At the r2SCAN+rVV10 level, the (110) surface of PBr7 (space group Pnma) (ending in Br over half a plane of Br, Br, P, half a plane of Br, 2 Br and Br, from the bulk band edges) shows an electron affinity of 4.62 eV.